DFT results

aqueous [WF3(OH)2(H2O)]⁻ ion, octahedral, triplet
functional: ωB97M-V/SMD//B3LYP-D4 with no outer waters
remark: a species may have a lower form
min. W-F Wiberg bond order (WBO): 0.51
max. WBI(W–F): 0.53
Wiberg bond index (WBI) between W and the hydroxo ligand: 0.75
WBI(W–OH₂): 0.32